1. Sc6AsSe5 (C2/m, no. 12): r²SCAN formation energy -1.80 eV/atom
2. potassium tritelluride (K2Te3) (Pnma, no. 62): r2SCAN+rVV10 bulk modulus 18 GPa
3. Ge4Se3S (Pmn21): r2SCAN+rVV10 volume 22.3 Å³/atom
4. Y4PdCd (F-43m, no. 216): r²SCAN density 5.90 g/cm³, energy above competing phases -13 meV/atom, cohesive energy 4.08 eV/atom, states at Fermi level 0.90 per eV per atom
5. TiSn2O6 (P4_2/mnm, no. 136): Boltzmann equation in the hybrid HSE06 share of the lattice thermal conductivity that is tunnelling between modes at 300 K by the Boltzmann equation in HSE06 3.00 %, ratio of the lattice thermal conductivity in HSE06 at 300 K in the best direction to that in the worst 1.22, lattice thermal conductivity in HSE06 at 300 K in the worst direction 17.16 W/(m K), mean width of the phonons, as a share of their frequency, in HSE06 at 300 K 1.5 %, mean lattice thermal conductivity at 300 K by the Boltzmann equation in HSE06 18.42 W/(m K)
6. MgZn3O4 (Cm): r2SCANh volume 11.7 Å³/atom
7. ZrVO4 (P2/c, no. 13): r2SCAN+U formation energy -3.15 eV/atom
8. MnSn(PO4)2 (P2_1/m, no. 11): r2SCAN+U volume 12.4 Å³/atom
9. K2Te3O7 (P-1, no. 2): r2SCAN with the gap of HSE06, with independent particles film's extinction coefficient k at 193 nm 0.93, film's refractive index n at 193 nm 2.08
10. TaV2N3 (201) (C2/m, no. 12): r²SCAN surface energy 1.62 J/m2
11. antifluorite lithium oxide (111): r²SCAN surface energy 0.66 J/m2
12. ZnBe3Se4 (R3m, no. 160): G0W0@r2SCAN calculated band gap by G0W0 3.70 eV